Q: What does Boltzmann equation in the hybrid HSE06 give for Al₂Ge₂O₇ (space group C2/c)?
A: The share of the lattice thermal conductivity that is tunnelling between modes at 300 K by the Boltzmann equation in HSE06 is 4.38 %, the ratio of the best direction's lattice thermal conductivity to the worst's at 300 K by the Boltzmann equation in HSE06 is 1.07, the lattice thermal conductivity in its worst direction at 300 K by the Boltzmann equation in HSE06 is 12.21 W/(m K), the mean width of the phonons, as a share of their frequency, at 300 K by the Boltzmann equation in HSE06 is 1.23 % and the mean lattice thermal conductivity in HSE06 at 300 K is 12.73 W/(m K).

Task: estimate the Boltzmann equation in the hybrid HSE06 result for Al₂GeMgN₄ (space group I4̄2m).
Answer: share of the lattice thermal conductivity that is tunnelling between modes at 300 K by the Boltzmann equation in HSE06 0.24 %, ratio of the best direction's lattice thermal conductivity to the worst's at 300 K by the Boltzmann equation in HSE06 1.04, lattice thermal conductivity in its worst direction at 300 K by the Boltzmann equation in HSE06 90.48 W/(m K), mean width of the phonons, as a share of their frequency, in HSE06 at 300 K 0.3 % and mean lattice thermal conductivity at 300 K by the Boltzmann equation in HSE06 92.92 W/(m K)

Q: What does Boltzmann equation in the hybrid HSE06 give for O₄Y₂ (space group C2/m)?
A: The share of the lattice thermal conductivity that is tunnelling between modes at 300 K by the Boltzmann equation in HSE06 is 1.16 %, the ratio of the best direction's lattice thermal conductivity to the worst's at 300 K by the Boltzmann equation in HSE06 is 1.18, the lattice thermal conductivity in HSE06 at 300 K in the worst direction is 15.11 W/(m K), the mean width of the phonons, as a share of their frequency, at 300 K by the Boltzmann equation in HSE06 is 1.23 % and the mean lattice thermal conductivity at 300 K by the Boltzmann equation in HSE06 is 16.93 W/(m K).

Q: What does Boltzmann equation in the hybrid HSE06 give for Cu₂MgS₂Se₂Si (space group C2)?
A: The share of the lattice thermal conductivity that is tunnelling between modes at 300 K by the Boltzmann equation in HSE06 is 2.69 %, the ratio of the best direction's lattice thermal conductivity to the worst's at 300 K by the Boltzmann equation in HSE06 is 1.14, the lattice thermal conductivity in HSE06 at 300 K in the worst direction is 3.92 W/(m K), the mean width of the phonons, as a share of their frequency, at 300 K by the Boltzmann equation in HSE06 is 3.00 % and the mean lattice thermal conductivity at 300 K by the Boltzmann equation in HSE06 is 4.18 W/(m K).

Task: estimate the Boltzmann equation in the hybrid HSE06 result for Sc₂SiTe (space group R3̄m).
Answer: share of the lattice thermal conductivity that is tunnelling between modes at 300 K by the Boltzmann equation in HSE06 0.86 % and mean width of the phonons, as a share of their frequency, at 300 K by the Boltzmann equation in HSE06 0.82 %

As measured, Nd2S3 (Pnma) has a thermal conductivity of 2.26 W/(m K) (α, 300 K, approximate).
Task: estimate the Boltzmann equation in the hybrid HSE06 result for orthorhombic neodymium sesquisulfide.
Answer: share of the lattice thermal conductivity that is tunnelling between modes at 300 K by the Boltzmann equation in HSE06 6.39 %, ratio of the lattice thermal conductivity in HSE06 at 300 K in the best direction to that in the worst 1.58, lattice thermal conductivity in HSE06 at 300 K in the worst direction 2.59 W/(m K), mean width of the phonons, as a share of their frequency, in HSE06 at 300 K 1.8 % and mean lattice thermal conductivity at 300 K by the Boltzmann equation in HSE06 3.10 W/(m K)

Task: estimate the Boltzmann equation in the hybrid HSE06 result for matlockite-type barium fluoride bromide (space group P4/nmm).
Answer: share of the lattice thermal conductivity that is tunnelling between modes at 300 K by the Boltzmann equation in HSE06 7.33 %, ratio of the best direction's lattice thermal conductivity to the worst's at 300 K by the Boltzmann equation in HSE06 1.60, lattice thermal conductivity in its worst direction at 300 K by the Boltzmann equation in HSE06 1.23 W/(m K), mean width of the phonons, as a share of their frequency, at 300 K by the Boltzmann equation in HSE06 3.60 %, mean lattice thermal conductivity at 300 K by the Boltzmann equation in HSE06 1.72 W/(m K) and mean lattice thermal conductivity in HSE06 at 300 K in grains of 20 nm 1.13 W/(m K)

Task: estimate the Boltzmann equation in the hybrid HSE06 result for Ca₃GaN₃ (space group P6₃/m).
Answer: share of the lattice thermal conductivity that is tunnelling between modes at 300 K by the Boltzmann equation in HSE06 3.77 %, ratio of the best direction's lattice thermal conductivity to the worst's at 300 K by the Boltzmann equation in HSE06 1.25, lattice thermal conductivity in its worst direction at 300 K by the Boltzmann equation in HSE06 6.76 W/(m K), mean width of the phonons, as a share of their frequency, at 300 K by the Boltzmann equation in HSE06 1.56 % and mean lattice thermal conductivity in HSE06 at 300 K 7.3 W/(m K)